DFT results

Compound & Space group & System & Functional & Ionisation energy [eV] \\
\hline
ordered Mg₀.₅Zn₀.₅O & P4̄m2, tetragonal & (100)-oriented surface, t_film = 11.3 Å & PBEsol+D3(BJ) & 5.54 \\